Computed values

Within HSE06, ZrAuAl [P63/mmc] (+3% uniaxial strain along [11-20], other dimensions held) is found to have a density of states within about 0.2 eV of the Fermi level of 0.537 states/eV per atom, an energy relative to the unstrained cell of 13.19 meV/atom and a uniaxial stress, positive in tension of 7.010 GPa.

Within optB88-vdW, ordered BaSe0.75Te0.25 [Pmmm, no. 47] (remark: doubtful) is found to have an electron effective mass of 0.40 electron masses.

ordered Ge0.75Si0.25 [P-4m2, no. 115] (under uniaxial strain of +3% in the [001] direction) was studied in PBEsol on HSE06 bands with spin–orbit coupling (remark: doubtful), where its electron mobility at 300 K (mean over directions) equals 20590 cm²/(V s), its electron mobility at 300 K (along the stress) equals 23200 cm²/(V s), its electron mobility at 300 K (across the stress, on average) equals 19280 cm²/(V s), its hole mobility at 300 K (mean over directions) equals 7087 cm²/(V s), its hole mobility at 300 K (along the stress) equals 4745 cm²/(V s) and its hole mobility at 300 K (across the stress, on average) equals 8257 cm²/(V s). Experiment gives Ge0.75Si0.25 (alloy, Fd-3m) an electron mobility of 370 cm²/(V s) (2.9e+16 carriers per cm³).

Within evGW0@r2SCAN, PbCdBr2I2 [C2/m, no. 12] ([010]–[001] shear strain: +1.12%) is found to have a calculated band gap of 4.17 eV.

Within r2SCAN, barium triselenide [Aea2, no. 41] (remark: doubtful) is found to have a mean electronic relative permittivity of 5.785 and a long-wavelength refractive index (mean over directions) of 2.405.

Within DD-PBE0, LiZrPtIn [F-43m, no. 216] (+2% equibiaxial strain in (001)) is found to have a calculated band gap of 1.22 eV.

molybdenum monoarsenide [P4/nmm, no. 129] was studied in LDA, where its lowest optical phonon at the zone centre (negative if imaginary) equals 139.9 cm⁻¹.

Within HSE06, Hf2AuNi [Amm2, no. 38] is found to have a calculated band gap of 0.00 eV.

Within rSCAN, PdAl [P213] (remark: doubtful) is found to have a density of states within about 0.2 eV of the Fermi level of 0.237 states/eV per atom.

Within LDA, MgBeHg2Te4 [I-42m, no. 121] is found to have an electron effective mass of 0.05 electron masses.

Within r2SCAN+D3(BJ), CaMgSbCl [R-3m, no. 166] is found to have a formation energy of -1.59 eV per atom.

ordered Ge0.2Si0.8C [I-4m2, no. 119] was studied in mBEEF (remark: doubtful), where its electron effective mass equals 0.30 electron masses.

Within PBEsol, Ti2Ru3P2 [R3m] is found to have a lowest optical phonon at the zone centre (negative if imaginary) of 144.4 cm⁻¹.

Within PBEsol, chromium mononitride [P-62m, no. 189] is found to have a density of states within about 0.2 eV of the Fermi level of 0.793 states/eV per atom, a spin polarisation near the Fermi level of 21.88 % and a largest spin moment on one atom of 1.023 μB. Measurements on CrN (phase not stated) find an ordered moment of 2.4 μB (for Cr, 77 K).

Within r2SCAN+D3(BJ), Sr3Al2As4 [C2/c] (+1.5% biaxial strain in the (100) plane, other dimensions held) is found to have a calculated band gap of 1.60 eV.

Within PET-MAD-S 1.6 (machine-learned potential), full-Heusler NbRu2Ga is found to have a volume of 14.7 Å³ per atom.

Within MEAM (force field), MoPt2 [Immm] (-1.6% biaxial strain in the (100) plane) (remark: without LO-TO splitting) is found to have a highest zone-center phonon of 245 cm⁻¹.

Within r2SCAN, MgZnSi2P4 [I-4, no. 82] is found to have a volume of 19.9 Å³ per atom.

Within PET-MAD-S 1.6 (machine-learned potential), In2Ga2Sb3As [P3m1, no. 156] (-1.5% equibiaxial strain in (0001)) (remark: without LO-TO splitting) is found to have a highest zone-center phonon of 225 cm⁻¹.

Nb3CrMo4 [P4/mmm, no. 123] (constrained to the Nb3TiMo4 lattice) was studied in HSE06, where its lowest optical phonon at the zone centre (negative if imaginary) equals 56.94 cm⁻¹.

Within r2SCAN, ScInAl2N4 [P-4m2, no. 115] (+2.4% (001) biaxial strain, out-of-plane dimension fixed) is found to have an energy relative to the unstrained cell of 15.84 meV/atom and a mean in-plane stress, positive in tension of 8.232 GPa.

cadmium(II) oxide [Pm-3n, no. 223] was studied in r2SCAN+rVV10, where its calculated band gap equals 0.48 eV. Experimentally, CdO (Fm-3m) has an optical gap of 2.2 eV.

Al4NPAs2 [P-4m2, no. 115] was studied in HSE06, where its calculated smallest direct gap equals 1.460 eV.

Within PET-MAD-S 1.6 (machine-learned potential), Al2Ga2SnAs2Se [C2, no. 5] is found to have a formation energy of -0.37 eV per atom.